Q: What does r2SCAN meta-GGA give for BaS4O13 [C2/c]?
A: The electron DOS effective mass is 0.85 m0, the electron effective density of states (Nc) at 300 K is 2e+19 cm⁻³, the E_CB2 − E_CB1 is 0.30 eV, the hole effective mass is 20 m0, the hole density-of-states effective mass is 19 m0 and the effective density of states at the valence band edge at 300 K is 2.1e+21 cm⁻³.

Q: What does r2SCAN meta-GGA give for Nb2CoPt5 [Amm2]?
A: The magnitude of the Co spin magnetic moment with spin-orbit coupling is 1.90 μB.

Q: What does r2SCAN meta-GGA give for NbV3Mn4 [Pmmm]?
A: The reflectance at a wavelength of 450 nm is 50 %, the reflectance at a wavelength of 550 nm is 47 %, the reflectance at a wavelength of 633 nm is 49 % and the reflectance at a wavelength of 650 nm is 49 %.

Q: What does r2SCAN+U give for TlAg2CoF8 [P2/m]?
A: The electric field gradient Vzz at Tl is 27.6 ×10²¹ V/m², the asymmetry parameter η of the Tl EFG tensor is 0.60, the electric field gradient Vzz at Ag is 2.60 ×10²¹ V/m², the asymmetry parameter η of the Ag EFG tensor is 1, the electric field gradient Vzz at Co is 11.9 ×10²¹ V/m² and the asymmetry parameter η of the Co EFG tensor is 0.04.